Computed values

Within DFT-PBEsol, the (1 0 0) surface plane of rubidium strontium bismuth oxide RbSr2BiO5 (Immm, orthorhombic) (4.2 Å thick layer) is found to have an E_vac − E_CBM of 2.93 eV.
Within DFT-PBEsol, a neutral Al antisite on the Ga site (Al_{Ga}) in gallium aluminum sulfide GaAlS3 (R32, rhombohedral) (40-atom supercell, elemental reference states) is found to have a formation energy E_f of -1.34 eV.
The (1 1 0) surface plane of Mg4Pt5Al intermetallic (P4/mmm, tetragonal) (8.3 Å thick layer) was studied in DFT (LDA) (remark: doubtful: it includes the strain energy of another functional's geometry), where its surface energy per unit area equals 1.86 J/m2.
Ti3Ni5 intermetallic (P4/mmm, tetragonal) was studied in DFT-r2SCAN, where its cell volume per atom equals 12.5 Å³ per atom.
The (1 0 0) surface plane of barium magnesium sulfide BaMgS2 (Pnma, orthorhombic) (7.1 Å thick layer) was studied in HISS+SOC, where its theoretical E_gap equals 2.92 eV.
An atomically thin sheet of hafnium titanium selenide HfTiSe4 (C2/m, monoclinic) (layer number N = 1) was studied in r2SCAN+D3(BJ), where its cleavage energy E_cl equals 0.37 J/m2.
The (10-10) surface plane of calcium magnesium sulfide Ca2MgS3 (P-3m1, trigonal) (10.1 Å thick layer) was studied in MS0 (remark: doubtful: it includes the strain energy of another functional's geometry), where its surface energy per unit area equals 1.13 J/m2.
The (110) surface of Hf3ZrC4 (P4/mmm) (4.6 Å film) was studied in HISS, where its DOS near E_F (about ±0.2 eV) equals 0.056 states/eV per atom.
Within DFT-r2SCAN, Pd4Ag3 intermetallic (I4/mmm, tetragonal) is found to have a cell volume per atom of 15.8 Å³ per atom.
Li incorporated on the Au sublattice (Li_{Au}) in Au3Ag7Zn intermetallic (P3, trigonal) (1 out of 9) was studied in DFT-HSE06 (remark: doubtful), where its DOS near E_F (about ±0.4 eV) equals 0.212 states/eV per atom.
A neutral P antisite on the Al site (P_{Al}) (site 4 of 4) in Ga2Al4N5P (P3m1, trigonal) (36-atom supercell) was studied in BLYP, where its DOS near E_F (about ±0.4 eV) equals 0.060 states/eV per atom.
Within DFT-PBEsol, PtPd2Al intermetallic (I4/mcm, tetragonal) is found to have a DOS near E_F (about ±0.2 eV) of 0.550 states/eV per atom, an arithmetic mean of the Voigt and Reuss shear moduli of 63.93 GPa, an E_Hill of 174.0 GPa, a c11 of 330.9 GPa, a c12 of 114.5 GPa and a c13 of 175.1 GPa.
Within PBEsol+D3(BJ), the (1 0 0) surface plane of ytterbium gold silicide YbAu2Si2 (I4/mmm, tetragonal) (10.6 Å thick layer) (remark: doubtful) is found to have a DOS near E_F (about ±0.2 eV) of 0.411 states/eV per atom.
The (1 1 0) surface plane of MgZrZn2 intermetallic (P4/mmm, tetragonal) (4.4 Å thick layer) was studied in DFT-HSE06, where its electron work function equals 3.38 eV.
Within DFT-PBEsol, the (10-10) surface plane of Hf3Au2CuAl3 intermetallic (P-62m, hexagonal) (11.6 Å thick layer) is found to have an electron work function of 4.12 eV.
The neutral Sr vacancy (V_{Sr}) (8-fold site) in strontium hafnium oxide Sr4HfO6 (R-3c, rhombohedral) (44-atom supercell) was studied in DFT-HSE06, where its theoretical width of the largest electronic gap close to E_F equals 4.057 eV, its theoretical gap between the highest occupied and lowest unoccupied levels equals 0.752 eV, its total spin magnetic moment of the cell equals 2 μ_B and its maximum site-projected spin moment equals 0.679 μ_B.